Calculated properties

We ran PBE0-D3(BJ) on gaseous SiF3(OSiMe3) and found that its electric dipole moment is 3.05 D, its HOMO level is -8.71 eV, its calculated HOMO-LUMO energy gap is 8.27 eV, its zero-point vibrational energy (ZPVE) is 330.2 kJ mol⁻¹, its absolute entropy at 298 K (standard state) is 476 J/(mol K) and its calculated harmonic wavenumber of the strongest IR absorption band is 1161 1/cm. We ran PBE0-D3(BJ) on gaseous Rh(Me-amd)(CO)2 (Me-amd: N,N'-dimethylacetamidinate) and found that its dipole moment μ is 3.95 D, its HOMO energy is -5.97 eV, its calculated HOMO–LUMO energy gap is 4.67 eV, its zero-point vibrational energy (ZPVE) is 390.4 kJ mol⁻¹ and its standard molar entropy S°_m(298 K) is 491 J/(mol K). We ran ωB97M-V without VV10//ωB97X-D3(BJ) on gaseous AlMe2(NH3) (name: amminedimethylaluminium) and found that its μ is 4.76 D. We ran PBE0-D3(BJ) on gaseous InH3(NH3) and found that its electric dipole moment is 4.67 D, its HOMO level is -7.31 eV, its calculated HOMO-LUMO energy gap is 6.35 eV, its zero-point vibrational energy (ZPVE) is 146.1 kJ mol⁻¹, its absolute entropy at 298 K (standard state) is 302 J/(mol K) and its calculated harmonic wavenumber of the strongest IR absorption band is 1760 1/cm. When gaseous SiCl2(NH2)(CH2CH2CH3) is calculated with ωB97X-D3(BJ), the dipole moment μ is 2.36 D. When gaseous Ta(SH)2 (name: bis(sulfanyl)tantalum) is calculated with ωB97M-V without VV10//ωB97X-D3(BJ) (remark: a ground state's spin is unsure), the μ is 1.44 D. When gaseous Ir(iPr-amd)(CO)2 (name: dicarbonyl(N,N'-diisopropylacetamidinato)iridium) is calculated with ωB97M-V without VV10//ωB97X-D3(BJ), the μ is 4.81 D. We ran PBE0-D3(BJ) on gaseous SiMe3(tBu) and found that its electric dipole moment is 0.14 D, its HOMO level is -7.33 eV, its calculated HOMO-LUMO energy gap is 7.08 eV, its zero-point vibrational energy (ZPVE) is 609.6 kJ mol⁻¹, its absolute entropy at 298 K (standard state) is 443 J/(mol K) and its calculated harmonic wavenumber of the strongest IR absorption band is 866 1/cm. We ran rev-vdW-DF2 on gaseous In2(dmae)2(Me)4 (from the crystal with space group Pccn, 4 formula units per primitive cell) and found that its dipole moment μ is 0.84 D, its average In–O bond length is 2.228 Å, its average In–C bond length is 2.176 Å and its average In–N bond length is 2.609 Å. We ran PBE0-D3(BJ) on gaseous V(NtBu)H3 and found that its electric dipole moment is 1.39 D, its HOMO level is -8.15 eV, its calculated HOMO-LUMO energy gap is 5.98 eV, its zero-point vibrational energy (ZPVE) is 384.0 kJ mol⁻¹, its absolute entropy at 298 K (standard state) is 376 J/(mol K) and its calculated harmonic wavenumber of the strongest IR absorption band is 1814 1/cm. We ran scalar-relativistic r2SCAN on an isolated N⁰–Kr⁰ atom pair (lowest electronic state found, positive if the Kr end is positive) and found that its μ at 0.4 Å separation is -0.77 D, its μ at 0.45 Å separation is -0.58 D, its μ at 0.5 Å separation is -1.91 D, its μ at 0.6 Å separation is -3.10 D, its μ at 0.7 Å separation is -1.10 D and its μ at 0.8 Å separation is -0.40 D. We ran ωB97M-V without VV10//ωB97X-D3(BJ) on gaseous Si(OMe)3(OiPr) (name: isopropoxytrimethoxysilane) and found that its μ is 0.29 D. We ran ωB97M-V without VV10//ωB97X-D3(BJ) on gaseous CrH (name: chromium monohydride) and found that its μ is 3.50 D. We ran scalar-relativistic r2SCAN on an isolated Ni⁰–I⁰ atom pair (lowest electronic state found, positive if the I end is positive) and found that its μ at 2.2 Å separation is -3.46 D. We ran PBE0-D3(BJ) on gaseous Ir(iPr-amd)(cod) (cod: 1,5-cyclooctadiene, iPr-amd: N,N'-diisopropylacetamidinato) and found that its electric dipole moment is 2.47 D, its HOMO level is -5.33 eV, its calculated HOMO-LUMO energy gap is 4.67 eV, its zero-point vibrational energy (ZPVE) is 1124.8 kJ mol⁻¹, its absolute entropy at 298 K (standard state) is 620 J/(mol K) and its calculated harmonic wavenumber of the strongest IR absorption band is 1569 1/cm. When gaseous RuO (name: ruthenium monoxide) is calculated with ωB97M-V without VV10//ωB97X-D3(BJ), the μ is 4.11 D.